A sheet of Hf2SnS3Se3 was studied in GGA-PBEsol (remark: doubtful), where its electron affinity equals 5.74 eV.

A sheet of LiBiBr4 (-0.5% biaxial strain in its plane) was studied in DFT-LDA, where its electron affinity equals 4.89 eV.

Within r²SCAN, a 2D form of SnGeBi₄Se₈ (biaxial strain ε∥ = -1.2%) (remark: doubtful) is found to have an electron affinity of 5.53 eV.

A 2D form of gallium nitride was studied in r2SCAN+D4, where its electron affinity equals 2.76 eV.

A 2D form of MgZnPI was studied in PW91 (remark: doubtful), where its electron affinity equals 2.19 eV.

A sheet of MnI2 was studied in GGA-PBEsol, where its electron affinity equals 4.21 eV.

Within HSE, a 2D form of zirconium disulfide is found to have an electron affinity of 5.02 eV.

Within GGA-PBEsol, a sheet of InSb3Te6 (remark: doubtful) is found to have an electron affinity of 4.68 eV.

A sheet of GeBi2Te4 (-0.8% biaxial strain in its plane) was studied in optB88-vdW (remark: doubtful), where its electron affinity equals 4.84 eV.

Within HSE, a 2D form of bismuth selenide (biaxial strain ε∥ = +1%) is found to have an electron affinity of 5.14 eV.

A 2D form of GeSb₂SeTe₃ was studied in GGA-PBE (remark: doubtful), where its electron affinity equals 4.91 eV.

Within GGA-PBE, a 2D form of SnSSe (remark: doubtful) is found to have an electron affinity of 5.12 eV.